DFT results

According to AMSET without the carriers' screening of phonons (r2SCAN's bands fitted to HSE06's, with spin-orbit coupling), Al1 Cu2 Ga1 Te4 (space group I-4, #82) (temperature: 900, bands: hse06, carriers: electrons, doping: 19) has a POP share of the total electron scattering rate at 900 K (pure crystal) of 78 %, an electron POP scattering rate at 900 K (undoped crystal) of 59.7 per ps, an n-type electrical conductivity from AMSET at a carrier density of 10¹⁹ cm⁻³ and T = 900 K of 68 S/cm and a Seebeck coefficient calculated with AMSET at 900 K and an electron concentration of 10¹⁹ cm⁻³ of -370 uV/K.
According to AMSET without the carriers' screening of phonons (r2SCAN's bands fitted to HSE06's, with spin-orbit coupling), Cd2 O4 Sn1 (space group Pbam, #55) has a POP share of the total electron scattering rate at 900 K (pure crystal) of 99 %, a thermoelectric power factor (PF) anisotropy ratio, best/worst axis, with electron doping optimised for the best axis (AMSET, T = 900 K) of 1.0, a maximum n-type power factor along the best axis at 900 K (AMSET) of 2.8 μW/(cm K²), an n-type electrical conductivity from AMSET at a carrier density of 10¹⁹ cm⁻³ and T = 900 K of 40 S/cm and an electron mobility at n = 10¹⁹ cm⁻³ and 900 K (AMSET) of 25 cm² V⁻¹ s⁻¹.
At the AMSET without the carriers' screening of phonons (r2SCAN's bands fitted to HSE06's, with spin-orbit coupling) level, chalcopyrite MgSnP2 shows a POP share of the total electron scattering rate at 900 K (pure crystal) of 92 %, a thermoelectric power factor (PF) anisotropy ratio, best/worst axis, with electron doping optimised for the best axis (AMSET, T = 900 K) of 1.6, a maximum n-type power factor along the best axis at 900 K (AMSET) of 46.4 μW/(cm K²), an n-type electrical conductivity from AMSET at a carrier density of 10¹⁹ cm⁻³ and T = 900 K of 68 S/cm and an electron mobility at n = 10¹⁹ cm⁻³ and 900 K (AMSET) of 42 cm² V⁻¹ s⁻¹.
At the AMSET without the carriers' screening of phonons (r2SCAN's bands fitted to HSE06's, with spin-orbit coupling) level, Al2 Cu2 Se3 Te1 (space group C2, #5) shows a POP share of the total electron scattering rate at 900 K (pure crystal) of 95 %, a thermoelectric power factor (PF) anisotropy ratio, best/worst axis, with electron doping optimised for the best axis (AMSET, T = 900 K) of 1.1, a maximum n-type power factor along the best axis at 900 K (AMSET) of 8.7 μW/(cm K²), an n-type electrical conductivity from AMSET at a carrier density of 10¹⁹ cm⁻³ and T = 900 K of 133 S/cm and an electron mobility at n = 10¹⁹ cm⁻³ and 900 K (AMSET) of 83 cm² V⁻¹ s⁻¹.
At the AMSET without the carriers' screening of phonons (r2SCAN's bands fitted to HSE06's, with spin-orbit coupling) level, O11 U2 V2 (space group P2_1/c, #14) shows a POP share of the total electron scattering rate at 900 K (pure crystal) of 94 %, a thermoelectric power factor (PF) anisotropy ratio, best/worst axis, with electron doping optimised for the best axis (AMSET, T = 900 K) of 3.3, a maximum n-type power factor along the best axis at 900 K (AMSET) of 1.1 μW/(cm K²), an n-type electrical conductivity from AMSET at a carrier density of 10¹⁹ cm⁻³ and T = 900 K of 0.00 S/cm and an electron mobility at n = 10¹⁹ cm⁻³ and 900 K (AMSET) of 0.0 cm² V⁻¹ s⁻¹.
At the AMSET without the carriers' screening of phonons (r2SCAN's bands fitted to HSE06's, with spin-orbit coupling) level, KLaTe2 (space group R-3m) shows a POP share of the total electron scattering rate at 900 K (pure crystal) of 96 %, a thermoelectric power factor (PF) anisotropy ratio, best/worst axis, with electron doping optimised for the best axis (AMSET, T = 900 K) of 3.2, a maximum n-type power factor along the best axis at 900 K (AMSET) of 11.3 μW/(cm K²), an n-type electrical conductivity from AMSET at a carrier density of 10¹⁹ cm⁻³ and T = 900 K of 9 S/cm and an electron mobility at n = 10¹⁹ cm⁻³ and 900 K (AMSET) of 6 cm² V⁻¹ s⁻¹.
At the AMSET without the carriers' screening of phonons (r2SCAN's bands fitted to HSE06's, with spin-orbit coupling) level, zircon-type YAsO4 shows a POP share of the total electron scattering rate at 900 K (pure crystal) of 99 %, a thermoelectric power factor (PF) anisotropy ratio, best/worst axis, with electron doping optimised for the best axis (AMSET, T = 900 K) of 1.2, a maximum n-type power factor along the best axis at 900 K (AMSET) of 2.3 μW/(cm K²), an n-type electrical conductivity from AMSET at a carrier density of 10¹⁹ cm⁻³ and T = 900 K of 9 S/cm and an electron mobility at n = 10¹⁹ cm⁻³ and 900 K (AMSET) of 6 cm² V⁻¹ s⁻¹.
According to AMSET without the carriers' screening of phonons (r2SCAN's bands fitted to HSE06's, with spin-orbit coupling), perovskite LaWN3 has a POP share of the total electron scattering rate at 900 K (pure crystal) of 73 %, a thermoelectric power factor (PF) anisotropy ratio, best/worst axis, with electron doping optimised for the best axis (AMSET, T = 900 K) of 1.3, a maximum n-type power factor along the best axis at 900 K (AMSET) of 20.6 μW/(cm K²), an n-type electrical conductivity from AMSET at a carrier density of 10¹⁹ cm⁻³ and T = 900 K of 9 S/cm and an electron mobility at n = 10¹⁹ cm⁻³ and 900 K (AMSET) of 5 cm² V⁻¹ s⁻¹.
According to AMSET without the carriers' screening of phonons (r2SCAN's bands fitted to HSE06's, with spin-orbit coupling), Al1 O6 Sb1 Th1 (space group P312, #149) has a POP share of the total electron scattering rate at 900 K (pure crystal) of 98 %, a thermoelectric power factor (PF) anisotropy ratio, best/worst axis, with electron doping optimised for the best axis (AMSET, T = 900 K) of 1.8, a maximum n-type power factor along the best axis at 900 K (AMSET) of 2.0 μW/(cm K²), an n-type electrical conductivity from AMSET at a carrier density of 10¹⁹ cm⁻³ and T = 900 K of 6 S/cm and an electron mobility at n = 10¹⁹ cm⁻³ and 900 K (AMSET) of 4 cm² V⁻¹ s⁻¹.
According to AMSET without the carriers' screening of phonons (r2SCAN's bands fitted to HSE06's, with spin-orbit coupling), Ba1 I4 Sn1 (space group P2/c, #13) has a POP share of the total electron scattering rate at 900 K (pure crystal) of 89 %, a thermoelectric power factor (PF) anisotropy ratio, best/worst axis, with electron doping optimised for the best axis (AMSET, T = 900 K) of 8.1, a maximum n-type power factor along the best axis at 900 K (AMSET) of 1.5 μW/(cm K²), an n-type electrical conductivity from AMSET at a carrier density of 10¹⁹ cm⁻³ and T = 900 K of 0.00 S/cm and an electron mobility at n = 10¹⁹ cm⁻³ and 900 K (AMSET) of 0.0 cm² V⁻¹ s⁻¹.
According to AMSET without the carriers' screening of phonons (r2SCAN's bands fitted to HSE06's, with spin-orbit coupling), O8 Sc1 Te2 V1 (space group P2_1/c, #14) has a POP share of the total electron scattering rate at 900 K (pure crystal) of 95 %, a thermoelectric power factor (PF) anisotropy ratio, best/worst axis, with electron doping optimised for the best axis (AMSET, T = 900 K) of 10.2, a maximum n-type power factor along the best axis at 900 K (AMSET) of 0.3 μW/(cm K²), an n-type electrical conductivity from AMSET at a carrier density of 10¹⁹ cm⁻³ and T = 900 K of 0.00 S/cm and an electron mobility at n = 10¹⁹ cm⁻³ and 900 K (AMSET) of 0.0 cm² V⁻¹ s⁻¹.